Computed values

When La2AsTe in R3m is calculated with SevenNet-0 (machine-learned potential), the second-order elastic constant C44 is 27.83 GPa, the VRH Poisson's ratio is 0.316, the aggregate compressional wave velocity VP is 3.575 km s⁻¹, the transverse acoustic velocity vT in polycrystalline form is 1.853 km s⁻¹ and the Debye temperature from elastic constants is 193.5 K.
When tetragonal ordered Sr0.8Ca0.2S in #139 is calculated with PET-MAD-S 1.6 (machine-learned potential), the second-order elastic constant C44 is 29.01 GPa, the VRH Poisson's ratio is 0.228, the aggregate compressional wave velocity VP is 5.474 km s⁻¹, the transverse acoustic velocity vT in polycrystalline form is 3.249 km s⁻¹ and the Debye temperature from elastic constants is 357.9 K.
When AuIn2SbTe2 in I-4m2 is calculated with rVV10, the second-order elastic constant C44 is 16.99 GPa, the VRH Poisson's ratio is 0.360, the aggregate compressional wave velocity VP is 3.025 km s⁻¹, the transverse acoustic velocity vT in polycrystalline form is 1.414 km s⁻¹ and the Debye temperature from elastic constants is 144.1 K.
When trigonal TiTaNbRu3 in #156 is calculated with PET-MAD-S 1.6 (machine-learned potential), the second-order elastic constant C44 is 72.78 GPa, the VRH Poisson's ratio is 0.316, the aggregate compressional wave velocity VP is 5.027 km s⁻¹, the transverse acoustic velocity vT in polycrystalline form is 2.609 km s⁻¹ and the Debye temperature from elastic constants is 348.6 K.
When trigonal Hf3MoC2Si2 in #156 is calculated with PET-OMat-S (machine-learned potential), the second-order elastic constant C44 is 139.3 GPa, the VRH Poisson's ratio is 0.252, the aggregate compressional wave velocity VP is 5.633 km s⁻¹, the transverse acoustic velocity vT in polycrystalline form is 3.246 km s⁻¹ and the Debye temperature from elastic constants is 436.8 K.
We ran PET-MAD-S 1.6 (machine-learned potential) on rhombohedral Sr2Sc in #166 and found that its second-order elastic constant C44 is 8.86 GPa, its VRH Poisson's ratio is 0.320, its aggregate compressional wave velocity VP is 2.914 km s⁻¹, its transverse acoustic velocity vT in polycrystalline form is 1.499 km s⁻¹ and its Debye temperature from elastic constants is 145.9 K.
We ran PET-OMAD-S (machine-learned potential) on tetragonal ordered YSc0.5In0.5N2 in #139 and found that its second-order elastic constant C44 is 112.5 GPa, its VRH Poisson's ratio is 0.228, its aggregate compressional wave velocity VP is 7.034 km s⁻¹, its transverse acoustic velocity vT in polycrystalline form is 4.178 km s⁻¹ and its Debye temperature from elastic constants is 583.0 K.
We ran PBEsol on tetragonal Si3Ge2Sn in #119 and found that its second-order elastic constant C44 is 56.08 GPa, its VRH Poisson's ratio is 0.245, its hardness (Vickers, empirical estimate) is 6.850 GPa, its aggregate compressional wave velocity VP is 5.657 km s⁻¹, its transverse acoustic velocity vT in polycrystalline form is 3.288 km s⁻¹ and its Debye temperature from elastic constants is 382.1 K.